First-principles data

| Formula | System | Functional | Remark | Heaped or upright minus flat-lying energy difference [eV] |
|---|---|---|---|---|
| 4-atom manganese cluster supported on bare β-Si3N4(0001) | unreacted with the surface | rev-vdW-DF2 | the same calculation in r2SCAN+rVV10 missed its lab check; an atom lies within the surface; its magnetic state differs between methods; the surface is metastable, as it has a lower form; the flat form isn't level | 0.95 |
| Ru_3/CH3–Si(111) (one CH3 on each top-layer Si atom) | unreacted with the surface | rev-vdW-DF2 | the same calculation in r2SCAN+rVV10 missed its lab check; may include a change of the surface itself; an atom lies within the surface; the lowest form lies wholly beneath the top layer; the two forms lie at unlike depths, so it's no preference of shape; the flat form isn't level | 9.01 |
| 4-atom cobalt cluster adsorbed on the α-cristobalite SiO2(101) surface bearing 2.4 trimethylsiloxy and 2.4 OH groups per nm² | unreacted with the surface | HSE06+D3(BJ)//r²SCAN+rVV10 | the same calculation in r2SCAN+rVV10 missed its lab check; may include a change of the surface itself; an atom lies within the surface; rests on an intact structure that is metastable against reacting with the surface; the program warned about an electronic state; the flat form isn't level | -0.33 |
| Au_n (n = 3) on O-precovered Mo(110) (½ ML O in threefold hollows, 2×1 periodicity) | unreacted with the surface | r²SCAN+rVV10 | this method missed its lab check | 0.80 |
| a 6-atom In cluster on bare C54-TiSi2(001) | unreacted with the surface | r²SCAN+rVV10 | this method missed its lab check; the thin slab distorts; the surface is metastable, as it has a lower form | -0.02 |
| Sn_3 on single-layer MoSe2 | unreacted with the surface | DFT (PBEsol) | the same calculation in r2SCAN+rVV10 missed its lab check | 0.14 |
| 4-atom Bi cluster on bare W-terminated WC(0001) | unreacted with the surface | DFT (PBEsol) | the same calculation in r2SCAN+rVV10 missed its lab check; a larger cell may hold a lower, longer shape | 2.63 |
| cluster of 4 cobalt atoms on a bare (10-10)-oriented wurtzite ZnO substrate | unreacted with the surface | HSE06+D3(BJ)//r²SCAN+rVV10 | the same calculation in r2SCAN+rVV10 missed its lab check; rests on an intact structure that is metastable against reacting with the surface; the flat form isn't level | 0.48 |
| 6-atom iron nucleus on the clean GaN(10-10) surface | unreacted with the surface | rev-vdW-DF2 | the same calculation in r2SCAN+rVV10 missed its lab check; a larger cell may hold a lower, longer shape; the flat form isn't level | 0.10 |
| a 6-atom Ir cluster on bare monoclinic WO3(001) | unreacted with the surface | DFT (PBEsol) | the same calculation in r2SCAN+rVV10 missed its lab check | -2.38 |